When the reaction Ni(acac)* → Ni* + acac* on Al-terminated Ni2Al3(10-11) (acac: acetylacetonate) is calculated with rev-vdW-DF2 (remark: this method puts whole depositions too far uphill), the reaction energy for separately adsorbed reactants and products is -0.03 eV.
We ran optB88-vdW//rev-vdW-DF2 on the reaction Ni(CH2CHCH2)(Cp)* + H* → Ni(Cp)* + CH3CHCH2* on Al-terminated NiAl(100) (remark: this method puts whole depositions too far uphill) and found that its reaction energy for separately adsorbed reactants and products is -0.91 eV.
We ran rev-vdW-DF2//r2SCAN+rVV10 on the reaction O-SiH3* + OH → O-SiH2* + H2O (hydrogen abstraction by a radical; following O-H* + SiH3(NiPr2) → O-SiH3* + HNiPr2; the grafted Si is bonded to one O of the surface) on α-cristobalite SiO2(101) with 4.9 single silanols per nm² (1.63 nm² cell) (remark: not checked against measurements) and found that its final-state energy with the by-product desorbed, referenced to the isolated reactants is -1.38 eV, its energy change on going from infinitely separated reactants to surface-bound products, before any desorb is -1.97 eV and its energy of desorption of the volatile reaction product is 0.59 eV.
We ran rev-vdW-DF2 on CHC(O)CHCO* → CC(O)CHCO* + H* on Rh(100) (remark: not checked against measurements) and found that its reaction energy for separately adsorbed reactants and products is 0.04 eV.
When the reaction Al(C2H5)(Cp)* → Al(C2H5)* + (Cp)* on Al/Cu-terminated η2-CuAl(001) (axes b < c < a) is calculated with optB88-vdW//rev-vdW-DF2 (remark: this method puts whole depositions too far uphill), the reaction energy for separately adsorbed reactants and products is -0.38 eV.
We ran RPBE//rev-vdW-DF2 on the reaction AlH(N(CH3)2)* → AlH* + N(CH3)2* on Al-terminated D023-ZrAl3(110) (remark: this method puts whole depositions too far uphill) and found that its reaction energy for separately adsorbed reactants and products is -0.12 eV.